PBEsol on HSE06 geometries run on tetragonal SrTiO₃, substitutional Ag impurity at the Ti site (AgTi), charge -1, spin 1, about C1 symmetry, nucleus: Ti with 6 O at 1.84 to 2.06 Å, 3.9 Å from the atom with the most spin, mean of 3 alike (remark: hardly checked against measurements for such a metal; some of the distortion may be the host's own) finished: isotropic hyperfine parameter a for ⁴⁷Ti = -5.34 MHz, ⁴⁷Ti anisotropic hyperfine coupling b (A∥ = a + 2b) = -1.08 MHz
r²SCAN on HSE06 geometries run on rutile TiO2 in P42/mnm, Y on Ti's site, charge 0, spin 1/2, about C1 symmetry, nucleus: Ti with 6 O at 1.83 to 2.11 Å, 2.11 Å from the atom with the most spin (remark: in a test radical the isotropic part was over 25% off the all-electron value) finished: isotropic hyperfine parameter a for ⁴⁷Ti = 4.17 MHz, ⁴⁷Ti anisotropic hyperfine coupling b (A∥ = a + 2b) = -0.23 MHz